Simulation summary

Calculations on the (40-1) surface of Bi2OCl2F2 [C2/m] with r²SCAN+rVV10 yield a surface energy σ of 0.27 J/m^2.